[VASP (PBEsol with hybrid band edges)] (Be, In)-codoped GaN (10^15.7 and 10^19 cm⁻³, respectively) grown at 700 °C, an anion share of 1 and a hydrogen partial pressure of 10^0 bar (remark: hydrogen from H2 or its compound with the anion, whichever gives it the lower chemical potential): acceptor level = 0.406 eV
[HSE (33% exact exchange) with Kumagai-Oba correction] GaAs with 33% AlAs, doped with 10^17.53 cm⁻³ Be, grown at 600 °C with anion share 0.42: acceptor level = 0.0341 eV
[VASP (PBEsol with hybrid band edges)] cubic-phase GaN containing 10^16.4 Zn atoms/cm³ after growth at 1400 °C with anion share 1: acceptor level = 0.370 eV
[VASP (PBEsol with hybrid band edges)] K-doped SnO (10^17 cm⁻³) grown at 300 °C with an anion share of 0: acceptor level = 0.0606 eV
[HSE06 with charged-cell correction] MoTe2 doped to 10^20.35 cm⁻³ with niobium, grown at 800 °C in 10^−4 bar of hydrogen with the anion chemical potential a fraction 0.6 of the way from the anion-poor to the anion-rich limit, and subsequently annealed at 675 °C: acceptor level = 0.108 eV
[VASP (PBEsol with hybrid band edges)] AlN doped to 10^17.9 cm⁻³ with magnesium, grown at 650 °C in 10^0 bar of hydrogen with the anion chemical potential a fraction 1 of the way from the anion-poor to the anion-rich limit, and subsequently annealed at 650 °C (remark: hydrogen from H2 or its compound with the anion, whichever gives it the lower chemical potential): acceptor level = 1.22 eV
[VASP (PBEsol with hybrid band edges)] cubic GaN, doped with 10^15.5 cm⁻³ Mg, grown at 1200 °C with anion share 1 and 10^−1 bar of hydrogen, annealed at 900 °C (remark: hydrogen from H2 or its compound with the anion, whichever gives it the lower chemical potential): acceptor level = 0.127 eV
[HSE (33% exact exchange)] Na-doped SnS (10^19.2 cm⁻³) grown at 500 °C with an anion share of 0.9: acceptor level = 0.00140 eV
[HSE (33% exact exchange)] AlN with 50% GaN, doped with 10^15 cm⁻³ Mg, grown at 1400 °C with anion share 1 and 10^0 bar of hydrogen, annealed at 900 °C (remark: hydrogen from H2 or its compound with the anion, whichever gives it the lower chemical potential): acceptor level = 0.685 eV
[our DFT code (r2SCAN)] CuGaSe2, doped with 10^16 cm⁻³ Be, grown at 950 °C with anion share 0.62 and copper share 1: acceptor level = 0.0408 eV, supersaturation = -1.30 eV
[HSE (33% exact exchange) with charged-cell correction] ZnO doped to 10^15 cm⁻³ with lithium, grown at 1000 °C in 10^0 bar of hydrogen with the anion chemical potential a fraction 0.8 of the way from the anion-poor to the anion-rich limit, and subsequently annealed at 800 °C (remark: hydrogen from H2 or its compound with the anion, whichever gives it the lower chemical potential): acceptor level = 0.499 eV
[HSE (33% exact exchange) with PBEsol spin-orbit shift] Zn-doped GaSb (10^19.95 cm⁻³) grown at 700 °C with an anion share of 1: acceptor level = 0.0106 eV
[HSE (33% exact exchange)] zinc-doped GaN containing 32 mol% AlN, with a dopant concentration of 10^16.35 cm⁻³, after growth in 10^−6 bar of hydrogen at 800 °C and anion share 0.9 (remark: hydrogen from H2 or its compound with the anion, whichever gives it the lower chemical potential): acceptor level = 0.821 eV
[our DFT code (r2SCAN)] magnesium-doped CuScO2 with a dopant concentration of 10^19.6 cm⁻³, annealed at 450 °C after growth at 580 °C, an anion share of 1, a copper share of 1 and a hydrogen partial pressure of 10^−1 bar (remark: hydrogen from H2 or its compound with the anion, whichever gives it the lower chemical potential): acceptor level = 0.256 eV
[HSE06 with charged-cell correction] WS2 doped to 10^20.5 cm⁻³ with niobium, grown at 1100 °C in 10^−3.5 bar of hydrogen with the anion chemical potential a fraction 0.85 of the way from the anion-poor to the anion-rich limit, and subsequently annealed at 425 °C (remark: hydrogen from H2 or its compound with the anion, whichever gives it the lower chemical potential): acceptor level = 0.177 eV
[VASP (PBEsol with hybrid band edges)] GeO2, doped with 10^15 cm⁻³ Ga, grown at 900 °C with anion share 1 and 10^0 bar of hydrogen, annealed at 900 °C (remark: hydrogen from H2 or its compound with the anion, whichever gives it the lower chemical potential): acceptor level = 0.178 eV
[HSE (33% exact exchange) with PBEsol spin-orbit shift] CuBr, doped with 10^16 cm⁻³ Na, grown at 190 °C with anion share 0.74: acceptor level = 0.238 eV
[VASP (PBEsol)] AlN, doped with 10^16.2 cm⁻³ Mg and 10^19 cm⁻³ In, grown at 700 °C with anion share 1: acceptor level = 0.253 eV
[HSE06 with charged-cell correction] WS2 with 25% MoS2, doped with 10^20.5 cm⁻³ Nb, grown at 1100 °C with anion share 0.85: acceptor level = 0.175 eV
[HSE (33% exact exchange) with PBEsol spin-orbit shift] 400 °C-annealed GaAs with a GaSb content of 50% and zinc doping of 10^18.17 cm⁻³ (growth conditions: 430 °C, anion share 0.6, 10^−1 bar hydrogen): acceptor level = 0.0171 eV
[HSE (33% exchange) with PBEsol spin-orbit shift] P-doped ZnTe (10^17.8 cm⁻³) grown at 900 °C with an anion share of 0.35: acceptor level = 0.0447 eV
[HSE (33% exact exchange) with PBEsol spin-orbit shift] P-doped CdTe (10^17.2 cm⁻³) grown at 1000 °C with an anion share of 0.5: acceptor level = 0.0498 eV
[HSE (33% exact exchange)] SnS, doped with 10^20.3 cm⁻³ Ag, grown at 700 °C with anion share 1: acceptor level = 0.00141 eV
[HSE (25% exact exchange in Si, 33% in Ge)] silicon containing 10^20.3 gallium atoms per cm³ and grown at 1200 °C: acceptor level = 0.0513 eV